With r2SCAN+rVV10, we obtain for one N2 molecule in amorphous SiO2 (densified) (at one cell's bottleneck, in a ring of 7 Si and 7 O atoms, centred 1.93 Å from the nearest atom of the undisturbed glass, closest contact N to O 2.45 Å) (remark: not checked against measurements; the glass is a bond-switching model) a barrier to permeation (highest point of the easiest path through the glass, relative to the free gas) of 2.03 eV, a barrier to diffusion (highest point of the easiest path through the glass, relative to the lowest site) of 2.05 eV and a zero-point correction to the barrier to permeation of 0.07 eV.